Calculated properties

With r²SCAN, we obtain for NaCaTi2VSiO10 (No. 5) a density of 3.46 g/cm³ and a cohesive energy of 6.21 eV/atom.

Calculations on LaRu2As2 (No. 139) with r²SCAN yield a resistivity at 300 K of 85.7 μΩ cm.

Calculations on KSrSbO3 (No. 160) with r2SCAN+rVV10 yield a formation energy of -2.12 eV/atom.

With r²SCAN, we obtain for PbAl2S4 (No. 66) a hole mass in the heaviest direction of 2.35 mₑ, a holes' distance to the next band at their edge of 0.17 eV, an electrons' least distance to the next band, among the states near their edge of 0.25 eV and a holes' least distance to the next band, among the states near their edge of 0.08 eV.